crystal	system	theory	remark	nearest-neighbour Al_ads–Co_surf distance [Å]	shortest bond between an Al atom of the adsorbate and an Al atom of the surface [Å]	nearest-neighbour Cl_ads–Co_surf distance [Å]	nearest-neighbour Cl_ads–Al_surf distance [Å]	largest Al-C bond length inside the adsorbate [Å]	Al–Cl bond length in the adsorbate [Å]
Al(CH3)2Cl adsorbed on Al/Co-terminated CoAl(110) precovered with 3.3 PF3 per nm²	0.91 nm² cell	rev-vdW-DF2	an adsorbate has partly split	2.32	2.97	2.40	2.58	2.02	2.79